First-principles data

the third intermediate in the aqueous oxidation of the Ge-Si bond of Ge(SiH3)2(OH)-SiH3 (a cluster model of SiGe) by H2O2, 3 further explicit waters, etchant at 1 mol/L, multistep oxidation; at this point: with the bond broken and nothing in its place
functional: B3LYP-D4/C-PCM
Ge–Si distance to the leaving group: 4.390 angstrom

first intermediate in the aqueous oxidation of the Ge-Si bond of Ge(SiH3)(OH)F-SiH3 (a cluster model of SiGe) by HO2⁻, 3 further explicit waters, etchant at 1 mol/L, multistep oxidation; at this point: with the bond whole
functional: B3LYP-D4/C-PCM
Ge–Si distance to the leaving group: 2.755 angstrom

initial TS of Ge–Si bond oxidation in Ge(SiH$_3$)(OH)$_2$–SiH$_3$ (SiGe cluster model) by H$_2$O$_2$ in aqueous solution, no further explicit waters, etchant at 1 mol/L, multistep oxidation; at this point: Ge-O forms and H transfer
functional: B3LYP-D4/C-PCM
Ge–Si distance to the leaving group: 2.406 angstrom
magnitude of the imaginary wavenumber: 185 cm⁻¹
Ge···O distance for the bond being formed: 2.341 angstrom
bond angle between the attacking and departing groups: 89 °

the second transition state in the aqueous cleavage of the Ge-Si bond of GeH3-SiH3 (a cluster model of SiGe) by water (helped by NH3), 3 further explicit waters, etchant at 1 mol/L, direct path with no adduct; at this point: H transfer
functional: B3LYP-D4/C-PCM
Ge–Si distance to the leaving group: 4.203 angstrom
magnitude of the imaginary wavenumber: 1140 cm⁻¹

first intermediate (INT1) of the GeH$_2$F-SiH$_3$ + HF$_2$⁻ reaction in water (Ge–Si bond cleavage, cluster model of SiGe), 3 further explicit waters, etchant at 1 mol/L, associative path; at this point: adduct
functional: B3LYP-D4/C-PCM
Ge–Si distance to the leaving group: 2.383 angstrom

the first transition state in the aqueous cleavage of the Ge-Si bond of GeH2(OH)-SiH3 (a cluster model of SiGe) by water (helped by H3PO4), 3 further explicit waters, etchant at 1 mol/L, direct path with no adduct; at this point: Ge-O forms, Ge-Si breaks and H transfer
functional: B3LYP-D4/C-PCM
Ge–Si distance to the leaving group: 3.349 angstrom
magnitude of the imaginary wavenumber: 74 cm⁻¹
Ge···O distance for the bond being formed: 1.850 angstrom
bond angle between the attacking and departing groups: 173 °

TS3 for H$_2$O$_2$ oxidation of the Ge–Si bond in GeH$_2$(SiH$_3$)–SiH$_3$, a SiGe cluster model, in aqueous solution, 6 further explicit waters, etchant at 1 mol/L, multistep oxidation; at this point: Ge-O forms, O-O breaks and H transfer
functional: B3LYP-D4/C-PCM
Ge–Si distance to the leaving group: 3.071 angstrom
magnitude of the imaginary wavenumber: 52 cm⁻¹
Ge···O distance for the bond being formed: 3.047 angstrom
bond angle between the attacking and departing groups: 33 °

second transition state for cleavage of the Ge–Si bond in the SiGe cluster model Ge(SiH$_3$)$_3$-SiH$_3$ by NH$_2$O⁻ in water, 3 further explicit waters, etchant at 1 mol/L, direct path with no adduct; at this point: Ge-O forms and H transfer
functional: B3LYP-D4/C-PCM
Ge–Si distance to the leaving group: 4.643 angstrom
magnitude of the imaginary wavenumber: 1178 cm⁻¹
Ge···O distance for the bond being formed: 2.563 angstrom
bond angle between the attacking and departing groups: 39 °

first transition state in the aqueous cleavage of the Ge-Si bond of GeH(OH)2-SiH3 (a cluster model of SiGe) by F⁻ with NH4⁺, 3 further explicit waters, etchant at 1 mol/L, its parts already together, associative path; at this point: Ge-F forms
functional: B3LYP-D4/C-PCM
Ge–Si distance to the leaving group: 2.386 angstrom
magnitude of the imaginary wavenumber: 60 cm⁻¹
Ge···F distance for the bond being formed: 2.724 angstrom
bond angle between the attacking and departing groups: 74 °